1. amorphous SiO₂ with an areal OH density of 4.1 groups/nm², reaction O-H* + SiCl4 → O-SiCl3* + HCl (first ligand exchange), in-plane supercell area 1.45 nm²: transition-state theory on HSE06-D3(BJ)//r2SCAN+rVV10 (remark: r2SCAN+rVV10 missed its lab check on barriers; one patch of a glass that a learned potential made) common logarithm of the barrier-crossing frequency per free site, in s⁻¹, from the gas at 1 Torr and 100 °C -7.0, common logarithm of the barrier-crossing frequency per free site, in s⁻¹, from the gas at 1 Torr and 200 °C -5.5, common logarithm of the barrier-crossing frequency per free site, in s⁻¹, from the gas at 1 Torr and 300 °C -4.5, common logarithm of the barrier-crossing frequency per free site, in s⁻¹, from the gas at 1 Torr and 400 °C -3.8, log10(k/s⁻¹) from the adsorbed state at 100 °C -5.8, log10(k/s⁻¹) from the adsorbed state at 200 °C -2.3
2. otherwise H-covered 4H-SiC(000-1) with bilayer steps, reaction SiHCl3(g) → SiCl3* + H* (dissociative adsorption) at two neighbouring atoms of a step's edge (bare Si and bare Si), 2.62 nm² cell: transition-state theory on ωB97M-V//r2SCAN+rVV10 (remark: r2SCAN+rVV10 missed its lab check on barriers; a barrierless path may exist; a spin crossing wasn't calculated; a structure isn't fully relaxed; its electronic state is in doubt) common logarithm of the barrier-crossing frequency per free site, in s⁻¹, from the gas at 1 Torr and 1100 °C 3.7, common logarithm of the barrier-crossing frequency per free site, in s⁻¹, from the gas at 1 Torr and 1350 °C 3.6, common logarithm of the barrier-crossing frequency per free site, in s⁻¹, from the gas at 1 Torr and 1600 °C 3.6
3. fluorinated β-Ga₂O₃(010) with 11.6×10¹⁴ F/cm², ligand transfer F* + HCOOH → HCOO* + HF, which hands HCOO to a top Ga atom (originally bonded to 3 F and 2 O), 1.37 nm² slab cell: transition-state theory on HSE06-D3(BJ)//r2SCAN+rVV10 (remark: r2SCAN+rVV10 missed its lab check on barriers; a lower path may exist; the barrier may be largely the molecule's release from another site; the saddle may be that of another motion; the surface is metastable, as it has a lower form) log10 of the gas-surface reaction rate per open site in s⁻¹ at 1 Torr and 350 °C, gas phase as the initial state 4.1, log10(k/s⁻¹) from the adsorbed state at 150 °C 1.0, log10(k/s⁻¹) from the adsorbed state at 250 °C 3.3, log10(k/s⁻¹) from the adsorbed state at 350 °C 4.8
4. clean silicon(001)-2×1 with its top two layers of germanium, reaction GeH4(g) → GeH3* + H* (dissociative adsorption) at the two atoms of one dimer (bare Ge and bare Ge), in-plane supercell area 2.36 nm²: transition-state theory on rev-vdW-DF2//r2SCAN+rVV10 (remark: r2SCAN+rVV10 missed its lab check on barriers) common logarithm of the barrier-crossing frequency per free site, in s⁻¹, from the gas at 1 Torr and 400 °C -0.6, common logarithm of the barrier-crossing frequency per free site, in s⁻¹, from the gas at 1 Torr and 600 °C 0.4, common logarithm of the barrier-crossing frequency per free site, in s⁻¹, from the gas at 1 Torr and 800 °C 1.0, common logarithm of the barrier-crossing frequency per free site, in s⁻¹, from the gas at 1 Torr and 1000 °C 1.4, log10(k/s⁻¹) from the adsorbed state at 400 °C 6.8, log10(k/s⁻¹) from the adsorbed state at 600 °C 8.0
5. dimer-reconstructed Si(100)-(2×1) surface with each dimer atom capped by one H, etch step H2O2(g) → H2O (near the surface, with no covalent bond to it) + O (on the site's own Si and its neighbour Si), with the surface's Si-Si (the named bond) parted (the first reaction of H2O2 near the Si-Si dimer bond of (*Ge)(*Si)(*SiH)SiH; Ge in place of one of the site's Si neighbours), 1.18 nm² slab cell: transition-state theory on HSE06-D3(BJ)//r2SCAN+rVV10 with a CCSD(T) cluster correction (remark: r2SCAN+rVV10 missed its lab check on barriers; another bond may react more easily) log10 of the gas-surface reaction rate per open site in s⁻¹ at 1 Torr and 25 °C, gas phase as the initial state -13.0, log10 of the gas-surface reaction rate per open site in s⁻¹ at 1 Torr and 250 °C, gas phase as the initial state -6.3, log10 of the gas-surface reaction rate per open site in s⁻¹ at 1 Torr and 600 °C, gas phase as the initial state -2.5, log10(k/s⁻¹) from the adsorbed state at 25 °C -6.1, log10(k/s⁻¹) from the adsorbed state at 250 °C 1.7
6. Si(001)-(2×1):H with one Sb atom in the nearest like top-layer position not directly bonded to the reaction site, which is itself not part of the H coverage, reaction SiH2Cl2(g) → SiH2Cl* + Cl* (dissociative adsorption) at the two atoms of one dimer (bare Si and bare Si), Sb without H, 2.36 nm² supercell: transition-state theory on rev-vdW-DF2//r2SCAN+rVV10 (remark: r2SCAN+rVV10 missed its lab check on barriers) common logarithm of the barrier-crossing frequency per free site, in s⁻¹, from the gas at 1 Torr and 400 °C 3.1, common logarithm of the barrier-crossing frequency per free site, in s⁻¹, from the gas at 1 Torr and 600 °C 2.7, common logarithm of the barrier-crossing frequency per free site, in s⁻¹, from the gas at 1 Torr and 800 °C 2.5, common logarithm of the barrier-crossing frequency per free site, in s⁻¹, from the gas at 1 Torr and 1000 °C 2.4, log10(k/s⁻¹) from the adsorbed state at 400 °C 11.3, log10(k/s⁻¹) from the adsorbed state at 600 °C 11.4
7. diamond(111), with one H on each top C atom, reaction C-H* + HfCl4 → C-HfCl3* + HCl (ligand exchange on a hydrogen-ended surface), 0.88 nm² cell: transition-state theory on HSE06-D3(BJ)//r2SCAN+rVV10 (remark: not checked against measurements) common logarithm of the barrier-crossing frequency per free site, in s⁻¹, from the gas at 1 Torr and 100 °C -39.8, common logarithm of the barrier-crossing frequency per free site, in s⁻¹, from the gas at 1 Torr and 200 °C -31.2, common logarithm of the barrier-crossing frequency per free site, in s⁻¹, from the gas at 1 Torr and 300 °C -25.6, common logarithm of the barrier-crossing frequency per free site, in s⁻¹, from the gas at 1 Torr and 400 °C -21.6, log10(k/s⁻¹) from the adsorbed state at 100 °C -34.5, log10(k/s⁻¹) from the adsorbed state at 200 °C -24.7
8. hydroxylated α-Al2O3(0001), with 15.3 bridging OH per nm², reaction O-AlMe(OiPr)* + H2O → O-Al(OH)(OiPr)* + CH4 (co-reactant's ligand exchange; following O-H* + AlMe2(OiPr) → O-AlMe(OiPr)* + CH4; the grafted Al is bonded to one O and one OH of the surface), 1.37 nm² cell: transition-state theory on r2SCAN+rVV10 (remark: this method missed its lab check on barriers) common logarithm of the barrier-crossing frequency per free site, in s⁻¹, from the gas at 1 Torr and 100 °C 3.6, common logarithm of the barrier-crossing frequency per free site, in s⁻¹, from the gas at 1 Torr and 200 °C 3.1, common logarithm of the barrier-crossing frequency per free site, in s⁻¹, from the gas at 1 Torr and 300 °C 2.9, common logarithm of the barrier-crossing frequency per free site, in s⁻¹, from the gas at 1 Torr and 400 °C 2.7, log10(k/s⁻¹) from the adsorbed state at 100 °C 4.1, log10(k/s⁻¹) from the adsorbed state at 200 °C 5.8
9. (0001) face of beta-Si₃N₄ carrying 6.0 OH and 6.0 NH groups per square nanometer, etch step (*N)2(*NH)Si(OH) + HF(g) → (*N)(*NH)SiF(OH) + *NH (HF breaking the Si-N back bond (to *N), with a neighbouring group of the surface as the proton's relay), A_cell = 1.50 nm²: transition-state theory on RPBE//r2SCAN+rVV10 (remark: r2SCAN+rVV10 missed its lab check on barriers; the surface is metastable, as it has a lower form) log10 of the elementary-step rate per free surface site in s⁻¹ from the gas at p = 1 Torr and T = 25 °C -19.4, log10 of the elementary-step rate per free surface site in s⁻¹ from the gas at p = 1 Torr and T = 250 °C -10.1, log10 of the elementary-step rate per free surface site in s⁻¹ from the gas at p = 1 Torr and T = 600 °C -5.1, log10(k/s⁻¹) for barrier crossing from the adsorbed state at 25 °C -13.2, log10(k/s⁻¹) for barrier crossing from the adsorbed state at 250 °C -2.2
10. H-passivated GaP(001) with a 2×2 reconstruction, reaction Ga(CH3)3(g) + H* → Ga(CH3)2* + CH4(g) (exchange with a surface group; the molecule's C atom bonds to the surface group's H atom, and the rest of the molecule stays on the surface) at a surface P atom, each dimer carrying one hydrogen atom, supercell area 1.18 nm²: transition-state theory on r2SCAN+rVV10 (remark: not checked against measurements) common logarithm of the barrier-crossing frequency per free site, in s⁻¹, from the gas at 1 Torr and 400 °C -1.8, common logarithm of the barrier-crossing frequency per free site, in s⁻¹, from the gas at 1 Torr and 550 °C -1.4, common logarithm of the barrier-crossing frequency per free site, in s⁻¹, from the gas at 1 Torr and 700 °C -1.1, log10(k/s⁻¹) from the adsorbed state at 400 °C 4.5, log10(k/s⁻¹) from the adsorbed state at 550 °C 6.0, log10(k/s⁻¹) from the adsorbed state at 700 °C 7.0
11. Ge(001) surface with a 2×1 surface unit cell and H termination, reaction SiH2Cl2(g) + H* → SiH2Cl* + HCl(g) (exchange with a surface group; the two bonds swap partners) at a surface Ge atom, in-plane supercell area 2.56 nm²: transition-state theory on ωB97M-V//r2SCAN+rVV10 (remark: not checked against measurements) common logarithm of the barrier-crossing frequency per free site, in s⁻¹, from the gas at 1 Torr and 300 °C -11.8, common logarithm of the barrier-crossing frequency per free site, in s⁻¹, from the gas at 1 Torr and 400 °C -9.7, common logarithm of the barrier-crossing frequency per free site, in s⁻¹, from the gas at 1 Torr and 500 °C -8.1, log10(k/s⁻¹) from the adsorbed state at 300 °C -3.6, log10(k/s⁻¹) from the adsorbed state at 400 °C -1.2, log10(k/s⁻¹) from the adsorbed state at 500 °C 0.7
12. uncovered (110) surface of TiO₂ in the rutile structure, etch step Br2(g) → Br (on 1 O) + Br (on 1 Ti) (Br2 breaking its Br-Br bond), 1.15 nm² slab cell: transition-state theory on HSE06-D3(BJ)//r2SCAN+rVV10 (remark: not checked against measurements; sensitive to the slab's thickness) log10 of the gas-surface reaction rate per open site in s⁻¹ at 1 Torr and 250 °C, gas phase as the initial state -1.1, log10 of the gas-surface reaction rate per open site in s⁻¹ at 1 Torr and 600 °C, gas phase as the initial state 0.1, log10(k/s⁻¹) from the adsorbed state at 25 °C -5.5, log10(k/s⁻¹) from the adsorbed state at 250 °C 2.0, log10(k/s⁻¹) from the adsorbed state at 600 °C 6.1
13. fluorinated monoclinic HfO₂(-111) surface at a F coverage of 18.3 nm⁻², ligand transfer F* + SiHCl(CH3)2 → Cl* + SiHF(CH3)2, which hands Cl to a top Hf atom (originally bonded to 5 F and 3 O), 1.31 nm² slab cell: transition-state theory on rev-vdW-DF2//r2SCAN+rVV10 (remark: r2SCAN+rVV10 missed its lab check on barriers; a lower path may exist; the starting site has a lower form; the surface is metastable, as it has a lower form) log10 of the gas-surface reaction rate per open site in s⁻¹ at 1 Torr and 150 °C, gas phase as the initial state -13.3, log10 of the gas-surface reaction rate per open site in s⁻¹ at 1 Torr and 250 °C, gas phase as the initial state -10.7, log10 of the gas-surface reaction rate per open site in s⁻¹ at 1 Torr and 350 °C, gas phase as the initial state -8.9, log10(k/s⁻¹) from the adsorbed state at 150 °C -6.4, log10(k/s⁻¹) from the adsorbed state at 250 °C -2.7, log10(k/s⁻¹) from the adsorbed state at 350 °C -0.2
14. clean Si(001)-2×1, reaction SiH2Cl2(g) → SiHCl2* + H* (dissociative adsorption; SiHCl2 goes to the As atom and H to the Si atom) at the two atoms of one dimer (bare Si and bare As), 2.36 nm² cell: transition-state theory on r2SCAN+rVV10 (remark: this method missed its lab check on barriers) common logarithm of the barrier-crossing frequency per free site, in s⁻¹, from the gas at 1 Torr and 400 °C -1.0, common logarithm of the barrier-crossing frequency per free site, in s⁻¹, from the gas at 1 Torr and 600 °C -0.3, common logarithm of the barrier-crossing frequency per free site, in s⁻¹, from the gas at 1 Torr and 800 °C 0.1, common logarithm of the barrier-crossing frequency per free site, in s⁻¹, from the gas at 1 Torr and 1000 °C 0.4, log10(k/s⁻¹) from the adsorbed state at 400 °C 6.5, log10(k/s⁻¹) from the adsorbed state at 600 °C 7.7
15. otherwise unpassivated GaN(10-10) surface, reaction NH3(g) + CH3* → NH2* + CH4(g) (exchange with a surface group; the molecule's H atom bonds to the surface group's C atom, and the rest of the molecule stays on the surface) at a surface Al atom next to N, neighbouring N site occupied by H, cell area 1.32 nm²: transition-state theory on RPBE//r2SCAN+rVV10 (remark: not checked against measurements) common logarithm of the barrier-crossing frequency per free site, in s⁻¹, from the gas at 1 Torr and 700 °C 0.1, common logarithm of the barrier-crossing frequency per free site, in s⁻¹, from the gas at 1 Torr and 900 °C 0.4, common logarithm of the barrier-crossing frequency per free site, in s⁻¹, from the gas at 1 Torr and 1100 °C 0.7, log10(k/s⁻¹) from the adsorbed state at 700 °C 6.7, log10(k/s⁻¹) from the adsorbed state at 900 °C 7.8, log10(k/s⁻¹) from the adsorbed state at 1100 °C 8.6
16. H-covered (000-1) surface of AlN, reaction In(CH3)3(g) + H* → In(CH3)2* + CH4(g) (exchange with a surface group; the molecule's C atom bonds to the surface group's H atom, and the rest of the molecule stays on the surface) at a surface N atom, 3/4 ML H, 1.00 nm² supercell: transition-state theory on rev-vdW-DF2//r2SCAN+rVV10 (remark: not checked against measurements) common logarithm of the barrier-crossing frequency per free site, in s⁻¹, from the gas at 1 Torr and 1100 °C 1.3, common logarithm of the barrier-crossing frequency per free site, in s⁻¹, from the gas at 1 Torr and 1350 °C 1.3, common logarithm of the barrier-crossing frequency per free site, in s⁻¹, from the gas at 1 Torr and 1600 °C 1.2, log10(k/s⁻¹) from the adsorbed state at 1100 °C 9.7, log10(k/s⁻¹) from the adsorbed state at 1350 °C 10.3, log10(k/s⁻¹) from the adsorbed state at 1600 °C 10.8
17. OH-functionalized amorphous InGaZnO₄ (6.9 groups/nm²), reaction O-InMe(dmp)* + H2O → O-In(OH)(dmp)* + CH4 (co-reactant's ligand exchange; following O-H* + InMe2(dmp) → O-InMe(dmp)* + CH4; the grafted In is bonded to two O of the surface; dmp = 3-dimethylaminopropyl), A_cell = 1.16 nm²: transition-state theory on r2SCAN+rVV10 (remark: this method missed its lab check on barriers; one patch of a glass that a learned potential made; the barrier may be largely the molecule's release from another site) common logarithm of the reaction rate in s⁻¹ per open site under 1 Torr of reactant gas at 200 °C -3.2, common logarithm of the reaction rate in s⁻¹ per open site under 1 Torr of reactant gas at 300 °C -2.2, common logarithm of the reaction rate in s⁻¹ per open site under 1 Torr of reactant gas at 400 °C -1.5, log10(k/s⁻¹) from the adsorbed state at 100 °C -5.2, log10(k/s⁻¹) from the adsorbed state at 200 °C -1.2, log10(k/s⁻¹) from the adsorbed state at 300 °C 1.4
18. Si₀.₇₅Ge₀.₂₅(001)-(2×1) with H background coverage around the reaction site, reaction SiHCl3(g) → SiHCl2* + Cl* (dissociative adsorption) at the two atoms of one dimer (bare Si and bare Si), in-plane supercell area 2.41 nm²: transition-state theory on HSE06-D3(BJ)//r2SCAN+rVV10 with a ωB97M-V cluster correction (remark: r2SCAN+rVV10 missed its lab check on barriers; one random arrangement of the alloy) common logarithm of the barrier-crossing frequency per free site, in s⁻¹, from the gas at 1 Torr and 400 °C 2.7, common logarithm of the barrier-crossing frequency per free site, in s⁻¹, from the gas at 1 Torr and 600 °C 2.4, common logarithm of the barrier-crossing frequency per free site, in s⁻¹, from the gas at 1 Torr and 800 °C 2.3, common logarithm of the barrier-crossing frequency per free site, in s⁻¹, from the gas at 1 Torr and 1000 °C 2.2, log10(k/s⁻¹) from the adsorbed state at 400 °C 10.3, log10(k/s⁻¹) from the adsorbed state at 600 °C 10.6
19. amorphous form of AlOF, ligand transfer F* + SiCl4 → Cl* + SiFCl3, which hands Cl to a top Al atom (originally bonded to 4 F and 2 O), 1.39 nm² slab cell: transition-state theory on RPBE//r2SCAN+rVV10 (remark: r2SCAN+rVV10 missed its lab check on barriers; a lower path may exist; one site of one small amorphous model; the starting site has a lower form) log10 of the gas-surface reaction rate per open site in s⁻¹ at 1 Torr and 150 °C, gas phase as the initial state -22.3, log10 of the gas-surface reaction rate per open site in s⁻¹ at 1 Torr and 250 °C, gas phase as the initial state -17.9, log10 of the gas-surface reaction rate per open site in s⁻¹ at 1 Torr and 350 °C, gas phase as the initial state -14.9
20. zinc-blende ZnS(110), with one H2S for each top Zn, a third of them split into SH and H, reaction S-H* + HfCl4 → S-HfCl3* + HCl (first ligand exchange), in-plane supercell area 1.22 nm²: transition-state theory on ωB97M-V//r2SCAN+rVV10 (remark: r2SCAN+rVV10 missed its lab check on barriers; the products lie above the transition state) common logarithm of the barrier-crossing frequency per free site, in s⁻¹, from the gas at 1 Torr and 400 °C 4.0, log10(k/s⁻¹) from the adsorbed state at 100 °C 3.5, log10(k/s⁻¹) from the adsorbed state at 200 °C 5.5, log10(k/s⁻¹) from the adsorbed state at 300 °C 6.8, log10(k/s⁻¹) from the adsorbed state at 400 °C 7.7